Simulation summary

- Ru substituting for Al at the Σ7 (321)[-111] symmetric tilt grain boundary in CsCl-type NiAl, substituting on the most compressed Al site, one solute atom per 0.92 nm²: r2SCAN (remark: not checked against measurements) segregation energy from a substitutional site in bulk NiAl (negative if bound) -0.36 eV
- Re on Ta's site in amorphous TaB2, mean over sites: RPBE on r2SCAN geometries (remark: not checked against measurements; a learned potential made the glass) substitution energy (against bulk Re and bulk Ta) 1.41 eV
- monoclinic (P21/c) HfO2 with Mg on 3.12% of the cation sites and W on 3.12% of the cation sites, stress-free, one quasi-random Hf30MgWO64 cell: PBEsol mean static permittivity (at fixed strain) 18.8, lowest principal static permittivity (at fixed strain) 15.4, middle principal static permittivity (at fixed strain) 19.5, highest principal static permittivity (at fixed strain) 21.6
- Si–N bond scission by aqueous HF/HCl in the SiN_x model cluster Si(NH2)2(OH)-N(SiH3)2, microsolvated by 3 additional H2O, c(preassociated etchant) = 1 mol/L, associative path: LC-ωPBE-D3(BJ)/SMD//B3LYP-D4 (remark: this method missed its lab check; the change with temperature is unreliable; probably overstates the barrier, as another protonated group would leave first; ωB97M-V's Si-N barriers are far below those from measured etch rates) log10 of the Eyring rate per bond in s⁻¹ (80 °C, 1 mol/L of preassociated etchant) 4.6
- V_O + 2 F near the a-Al2O3/a-SiO2 interface, depth in a-SiO2 = 1.7 Å, relative to interface 1: HSE06 (remark: one site in one model; this method missed its lab check) isotropic O-17 hyperfine coupling of the atom with the most spin (charge state +1) -51.9 MHz
- outward diffusion of F at the Nb(110) surface, 1.6 F atoms/nm², from its most stable site up to 2.15 Å deep to that on the surface: r2SCAN+rVV10 + harmonic transition-state theory on rescaled rev-vdW-DF2 geometries and vibrations (remark: not checked against measurements) log10 of the rate constant in s⁻¹ (200 °C) 9.1, log10 of the rate constant in s⁻¹ (300 °C) 9.7, log10 of the rate constant in s⁻¹ (400 °C) 10.1
- α-quartz GeO2 (space group P3121), F on O's site next to Si on Ge's site, charge 0, spin 1/2, about C1 symmetry, nucleus: Ge with 3 O at 1.77 to 1.78 Å, with the most spin: DD-PBE0 on HSE06 geometries (remark: this charge is never the stable one) quadrupole coupling eQVzz/h of ⁷³Ge -8.90 MHz, net spin on the atom (in its Voronoi cell) 0.515 electrons
- W2C (space group P-31m), rhodium atom occupying a tungsten lattice site, Δμ_i ≤ 0 and vacancy E_f ≥ 0 as the only bounds on the rich limits, no limits from other compounds: PBEsol on r2SCAN geometries (remark: not checked against measurements) solution energy (W-rich, Rh from bulk Rh) 0.71 eV, solution energy (C-rich, Rh from bulk Rh) 0.60 eV
- an extra O atom in amorphous Ni50Ta50, mean over cells: r2SCAN on a learned potential's geometries (remark: a learned potential made the glass) mean hop length along the easiest endless path 1.4 Å
- fluorinated monoclinic HfO2(-111), with 18.3 F per nm², surface Hf atom (bonded to 6 F, and to N of the adsorbate; 0.2 Å below the adsorbate-free surface's top heavy atom) beside intact adsorbed HfCp(NMe2)3, coverage 0.76 per nm²: r2SCAN on r2SCAN+rVV10 geometries (remark: the surface is metastable, as it has a lower form; a bond of the surface opens; less sure, as electrons probably drifted into a level that the hole pulls down) Bader charge of Hf (with the core hole, counting its charge) 2.83 e
- single H-for-Si substitution 3.1 Å beneath the terminating Ni layer of δ-Ni2Si(100), b < a < c, H sits off-centre in its vacancy, formation of the vacancy included: BEEF-vdW on rescaled rev-vdW-DF2 geometries (remark: the same calculation in rev-vdW-DF2 missed its lab check on pure metals; the clean slab may be magnetic) substitution energy (H taken from gaseous ½ H2, Si returned to solid Si) 2.37 eV
- clean (0001) face of Al2O3 in the alpha phase, C atom (in C2H6ClSi; bonded to 3 H and Si; C-Si 1.83 Å) of reacted SiMe2Cl2 (split into C2H6ClSi (on O) and Cl (on Al)), 0.73 nm⁻² coverage: r2SCAN ΔSCF on r2SCAN+rVV10 geometries (remark: its lab check passed, but had no case like this; other products may be lower) core-level C 1s binding energy (from the vacuum level of the adsorbate-free surface, calibrated to one measured line) 288.58 eV
- Ti3SiC2 (space group P63/mmc), vacancy-mediated migration of tin, Si-site substitutional–vacancy pair, vacancy also on the Si site: PBEsol on r2SCAN geometries (remark: the same calculation in r2SCAN missed its lab check; diffusion in real samples may be far faster) activation energy of diffusion with equilibrium vacancies (against bulk Si) 3.35 eV
- the reaction CHCHCCH(O)CH2CH2CC* → CHCHCCH(O)CH2CHCC* + H* on Rh(100): r2SCAN+rVV10//rev-vdW-DF2 (remark: not checked against measurements) reaction energy (each species adsorbed separately) 0.46 eV
- SiO2(101) (α-cristobalite, single SiOH: 4.9 nm⁻²), C atom (in C13H17HfO4; bonded to H, O and 2 C) of the adsorbed product of the step O-Hf(MeCp)2(OMe)* + O3 → O-Hf(MeCp)(OMe)(MeCpO3)* (earlier: Hf(MeCp)2Me(OMe) binds at O-H and loses Me as CH4), 0.61 nm⁻² coverage: r2SCAN ΔSCF on r2SCAN+rVV10 geometries (remark: not checked against measurements; the product may have lower forms) core-level C 1s binding-energy shift (relative to C bonded to H, 2 C and Hf in gaseous Hf(MeCp)2Me(OMe), a mean over 4 such atoms) 2.03 eV, initial-state part of the C 1s shift (relative to C bonded to H, 2 C and Hf in gaseous Hf(MeCp)2Me(OMe), a mean over 4 such atoms) 2.34 eV, final-state (screening) part of the C 1s shift (relative to C bonded to H, 2 C and Hf in gaseous Hf(MeCp)2Me(OMe), a mean over 4 such atoms) -0.31 eV
- Cd-substituted GaAlAs2 (P-4m2, 12.5% of the Ga sublattice, dopant concentration 1.4×10²¹ cm⁻³), ordered alloy supercell, periodic charge-neutral doping, pristine r2SCAN lattice constants, SOC not included: r2SCAN (remark: not checked against measurements) band velocity relative to the undoped band's (corrected for the array's band folding, at the Fermi surface) 0.94, spectral weight kept by the unfolded band (at the Fermi surface) 71 %, share of the band on Cd (at the Fermi surface) 6.7 %, share of the band on the replaced atom before doping (at the Fermi surface) 1.9 %